cubic V2SiO4 in Fd-3m, No. 227, (110)-oriented surface, outermost layer a half layer of V, subsurface O
functional: r2SCAN+U
displacement of surface vanadium atoms away from the middle of the slab: -0.12 Å

monoclinic BaHf2O5 in C2/m, No. 12, oxygen vacancy defect, 4i, frac. coords. 0.3 0 0.62, growth conditions minimizing the defect's E_form
functional: r2SCAN with HSE06 band edges
remark: further charges may be stable
formation energy with the Fermi level at midgap: -1.47 eV

YScIr2 in P4/mmm, (100) surface, ending in 2 Ir over YSc
functional: DFT-r2SCAN
work function: 4.43 eV

orthorhombic BaF2, interstitial hydrogen, at the defect's most favorable μ limit
functional: r2SCAN with HSE06 band edges
formation energy (charge +1, Fermi level at VBM): -3.10 eV
formation energy (charge 0, Fermi level at VBM): 3.52 eV
formation energy (charge -1, Fermi level at VBM): 8.65 eV

rhombohedral ZnAlAsSe in R3m, No. 160, interstitial hydrogen, at the defect's most favorable μ limit
functional: r2SCAN with HSE06 band edges
formation energy with the Fermi level at midgap: 1.89 eV

CaTiSiO5 in C2/c, Si vacancy
functional: r2SCAN with HSE06 band edges
remark: further charges may be stable
(2−/4−) level relative to the valence band maximum: 2.16 eV
(2−/4−) level's depth below the conduction band minimum: 2.53 eV

monoclinic HfO2 in P21/c, Sn on Hf's site next to interstitial Cu
functional: DFT-r2SCAN
metastable (+/0) level relative to the valence band maximum: 3.50 eV
metastable (0/−) level relative to the valence band maximum: 3.29 eV
metastable (−/2−) level relative to the valence band maximum: 4.57 eV

orthorhombic La3InTe6 in Cmc2_1, No. 36, (110)-oriented surface, outermost layer Te, subsurface LaTe, from the bulk band edges
functional: DFT-HSE06
E_vac − E_VBM: 5.33 eV

monoclinic HfZrO4 in Pc, No. 7, complex of silicon replacing hafnium and lanthanum replacing hafnium, ordered alloy
functional: PBE0
binding energy for (La_Hf–Si_Hf)⁰ from La_Hf⁻ + Si_Hf⁺ (positive means attraction): 0.71 eV

hexagonal VSe in P6_3/mmc, No. 194, (11-20)-oriented surface, outermost layer Se, subsurface V
functional: DFT-r2SCAN
displacement of surface selenium atoms away from the middle of the slab: 0.11 Å

tetragonal Ti2VO6 in P4_2/mnm, No. 136, (100)-oriented surface, outermost layer 3 O, subsurface Ti2V
functional: r2SCAN+U
local magnetic moment of the topmost V atoms: 0.73 Bohr magnetons

orthorhombic La3Au4Zn4 in Immm, No. 71, (001)-oriented surface, outermost layer Au, subsurface 2 Zn
functional: DFT-r2SCAN
work function: 3.83 eV

beta-Si3N4, complex of a silicon-on-nitrogen antisite defect and oxygen replacing nitrogen
functional: DFT-HSE06
remark: the host may rearrange around O_N(0)
binding energy for neutral pair from neutral constituents (positive means attraction): 2.09 eV

monoclinic Sr2VN3 in C2/c, No. 15, nitrogen interstitial, at the defect's most favorable μ limit
functional: r2SCAN with HSE06 band edges
remark: further charges may be stable
formation energy with the Fermi level at midgap: 2.01 eV

tetragonal InAlP2 in I-42d, No. 122, self-localized hole
functional: DFT-r2SCAN
remark: no self-trapped carrier was found
polaron stabilization energy: 0.00 eV

L21 Pd2ZrIn, (100)-oriented surface, outermost layer a half layer of Pd, subsurface ZrIn
functional: DFT-r2SCAN
surface energy σ: 1.78 J m⁻²

rhombohedral AcHBrCl in R3m, No. 160
functional: r2SCAN+rVV10
ΔHf: -2.02 eV per atom

cubic CaSc2O4 in Fd-3m, No. 227, scandium-on-calcium antisite defect
functional: DD-RSH-CAM
remark: further charges may be stable
(+/0) level relative to the valence band maximum: 7.16 eV
(+/0) level's depth below the conduction band minimum: 0.23 eV

quartz (SiO2) in P3_221, No. 154, complex of zirconium replacing silicon and carbon replacing oxygen
functional: DFT-HSE06
remark: C_O–Zr_Si(+4) has rearranged away from the named sites; C_O–Zr_Si(+4) may not be converged; the host may rearrange around C_O–Zr_Si(+4); a lower state of C_O–Zr_Si(+4) may be missing; shallow levels aren't counted
highest stable charge state q_max: 4 e

monoclinic BiCrS3 in P2_1/m, No. 11
functional: r2SCAN+rVV10
theoretical minimum direct energy gap: 0.72 eV
theoretical band gap including spin-orbit coupling: 0.60 eV

2H-AgFeO2 in P6_3/mmc, No. 194, (11-20)-oriented surface, outermost layer a half layer of AgFeO2, subsurface AgFeO2
functional: r2SCAN+U
surface energy σ: 0.97 J m⁻²

diamond cubic Si, complex of a silicon interstitial and a substitutional phosphorus atom
functional: DFT-HSE06
remark: P_Si–Si_i(+1) has rearranged away from the named sites
binding energy for p-type limit, EF = Ev (positive means attraction): -0.63 eV

monoclinic Sr6Sc2Al4O15 in C2, No. 5, (001)-oriented surface, outermost layer a half layer of Sr, subsurface O, from the bulk band edges
functional: DFT-HSE06
conduction band minimum below the vacuum level: -0.55 eV

orthorhombic Li5NBr2 in Immm, No. 71, (100)-oriented surface, outermost layer Li5NBr2, subsurface Li5NBr2
functional: DFT-r2SCAN
offset of occupied surface levels above the VB edge: 0.55 eV
depth of empty surface states below the conduction band minimum: 0.22 eV
average surface stress (fxx + fyy)/2 (positive in tension): 0.3 N/m

CsCrP2O7 in P21/c, (110) surface, ending in O over CsO and Cs, from the bulk band edges
functional: DFT-HSE06
conduction band minimum below the vacuum level: 2.10 eV

monoclinic Sc2S3 in C2/m, No. 12, sulfur interstitial
functional: r2SCAN with HSE06 band edges
no. of unpaired e⁻ (charge +2): 0.00
no. of unpaired e⁻ (charge +1): 1
no. of unpaired e⁻ (charge 0): 0.00

orthorhombic Sb2Se3 in Pnma, interstitial H, in the growth that favours it most
functional: r2SCAN+rVV10 with HSE06 band edges
remark: further charges may be stable; The perfect crystal gains by a distortion that a defect or a carrier set off in another calculation, so it is probably unstable at 0 K, and these numbers are for the undistorted form
formation energy with the Fermi level at midgap: 0.88 eV

monoclinic InGaZnO4 in P2/m, No. 10, complex of a gallium vacancy defect and lithium replacing zinc, ordered alloy
functional: PBE0
remark: the host may rearrange around Li_Zn–v_Ga(+1); Li_Zn–v_Ga can rearrange into a lower defect; the host may rearrange around v_Ga(0); v_Ga can rearrange into a lower defect
binding energy for (Li_Zn–Vac_Ga)⁺ from Li_Zn⁺ + Vac_Ga⁰ (positive means attraction): 2.19 eV

tetragonal HfSiO4 in I4_1/amd, No. 141, complex of titanium replacing hafnium and a silicon-on-hafnium antisite defect
functional: DFT-HSE06
magnetic moment (q = +1): 1 Bohr magnetons
magnetic moment (q = 0): 0 Bohr magnetons
magnetic moment (q = -1): 1 Bohr magnetons
magnetic moment (q = -3): 1 Bohr magnetons

orthorhombic La2TiVN5 in Cmc2_1, No. 36, (010)-oriented surface, outermost layer a half layer of N, subsurface N, from the bulk band edges
functional: DFT-HSE06
E_vac − E_VBM: 5.70 eV

tetragonal Ca5Pd2Au in I4/mcm, No. 140, (110)-oriented surface, outermost layer a half layer of Ca4Pd2, subsurface Pd
functional: DFT-r2SCAN
surface energy σ: 0.81 J m⁻²

tetragonal Ca2FeO3Cl in P4/nmm, No. 129, (101)-oriented surface, outermost layer O, subsurface Fe
functional: r2SCAN+U
local magnetic moment of the topmost Fe atoms: 3.69 Bohr magnetons